First-principles data

r²SCAN+rVV10 predicts that monoclinic C₃H₈S₂ in No. 14 has an atomic volume of 10 Å^3/atom.

r²SCAN+U gives RbPuBrCl3 in C2/m a fully spin-polarised energy range at the top of the valence band of 1.09 eV and an E_CBM(opposite spin) − E_CBM of 1.67 eV.

r²SCAN predicts that La3YbCu2O8 in P4mm has a closest Cu–O contact distance of 1.97 Å, a closest Yb–O contact distance of 2.26 Å and a closest La–O contact distance of 2.36 Å.

r²SCAN gives TlErCr2O8 in P-3m1 (remark: 4f levels left out) a calculated E_gap of 2.9 eV.

r²SCAN+U+rVV10 predicts that KTiVCl6 in C2/c has an atomic volume of 27 Å^3/atom.

r²SCAN+rVV10 shifted to the HSE06 gap gives Tl3Sr2UTe6 in C2/m a refractive index at 589 nm for light polarized at 4° to a of 2.87, a refractive index for 589 nm light polarised parallel to the b-axis of 2.88 and a n (λ = 589 nm, E nearly ⊥ ab) of 3.22.

r²SCAN+rVV10 predicts that monoclinic C₁₁H₉ClCuN₉ in No. 11 has a G of 7.3 GPa, an elastic modulus (E) of 19.2 GPa, a Poisson ratio of 0.32, a mass density of 1.95 g cm⁻³, a hydrostatic bulk modulus of 16.4 GPa and a universal anisotropy index (5G_V/GR + KV/KR − 6) of 5.6.

r²SCAN predicts that trigonal LiCeCu₂P₂ in No. 164 has an intensity reflection coefficient at 450 nm of 40 %, an intensity reflection coefficient at 550 nm of 45 %, an intensity reflection coefficient at 633 nm of 47 % and an intensity reflection coefficient at 650 nm of 47 %.

r²SCAN+rVV10 gives monoclinic Cs₃HICl in No. 11 an I quadrupolar coupling constant CQ (absolute value) of 27.2 MHz, a highest nuclear quadrupole resonance frequency of iodine of 7.98 MHz, an electric field gradient Vzz at Cl of -0.56 ×10²¹ V/m², a η of the EFG at Cl of 0.20, a Cl quadrupolar coupling constant CQ (absolute value) of 1.10 MHz and a highest nuclear quadrupole resonance frequency of chlorine of 0.556 MHz.

r²SCAN+U shifted to the HSE06 gap predicts that orthorhombic CaV₄O₁₀ in No. 25 has a calculated absorption edge offset above Eg of 0.04 eV, a direct absorption onset at α = 10 μm⁻¹ of 4.17 eV, an α_direct at λ = 589 nm of 2.3 per μm and a limiting efficiency of a 0.5-micrometre-thick solar cell based on the direct absorption spectrum of 10.6 %.

r²SCAN gives CaAu8Sn2 in Immm a small-sphere absorption in water over the 400–700 nm range of 18 μm²/μm³ and a small-sphere absorption in water over the 700–1350 nm range of 3.2 μm²/μm³.

r²SCAN+rVV10 gives Na2BiInSe4 in P2/m an electric field gradient Vzz at Bi of 2.32 ×10²¹ V/m², a η of the EFG at Bi of 0.46, a Bi quadrupolar coupling constant CQ (absolute value) of 23.7 MHz, a highest nuclear quadrupole resonance frequency of bismuth of 3.88 MHz, an electric field gradient Vzz at In of 0.74 ×10²¹ V/m² and a η of the EFG at In of 0.78.